{"formula": "UTl3Br2Cl6", "sg": "C2/m", "xc": "HSE06", "calculated min. direct gap [eV]": 1.52}
{"formula": "ordered Mg0.25Hg0.75Cl2", "sg": "R-3m", "xc": "HSE06", "calculated min. direct gap [eV]": 3.39, "calculated band-gap energy (incl. SOC) [eV]": 3.36, "calculated lowest direct bandgap including spin-orbit interaction [eV]": 3.36}